DFT results

CuAg in Fd-3m, on the lattice of PdAg | PBEsol+SOC (remark: doubtful) | density of states within about 0.2 eV of the Fermi level 0.333 states/eV per atom
In3GaP4 in P-4m2 | PET-OMAD-S (machine-learned potential) | volume 24.0 Å³/atom
Zn₃Cd intermetallic in Pm-3m, cubic | WC | density of states within about 0.2 eV of the Fermi level 0.323 states/eV per atom
LaCuBi₂ intermetallic in P4/nmm, tetragonal | DFT-HSE06 | calculated band gap 0.00 eV
MgAgTe₂ (magnesium silver telluride) in Amm2, orthorhombic | PET-MAD-S 1.6 (machine-learned potential) (remark: without LO-TO splitting) | highest zone-center phonon 217 cm-1
Pb₂Ta₂CGe₃ in Pmm2, orthorhombic | DFT-HSE06 | density of states within about 0.2 eV of the Fermi level 0.328 states/eV per atom
HfSn2SSe5 in P3m1 | mBEEF | electron effective mass 0.45 m_e
KB₃S₅ in P1, triclinic | DFT-r2SCAN | electron effective mass 1.06 m_e
Zn₂GeSiSb₄ in I-4, tetragonal | PBE0 | calculated smallest direct gap 1.469 eV
W₂S₃Te in Pm, monoclinic | rVV10 | formation energy -0.64 eV/atom
Al₂PAs in P-4m2, tetragonal, pressure: 8 GPa | PBEsol on HSE06 bands with spin–orbit coupling | electron mobility at 300 K (mean over directions) 948.1 cm²/(V s) | electron mobility at 300 K (in the basal plane) 803.2 cm²/(V s) | electron mobility at 300 K (along c) 1238 cm²/(V s) | hole mobility at 300 K (mean over directions) 195.0 cm²/(V s) | hole mobility at 300 K (in the basal plane) 204.7 cm²/(V s)
HfMoC2 in R3m | r²SCAN+SOC | volume 11.4 Å³/atom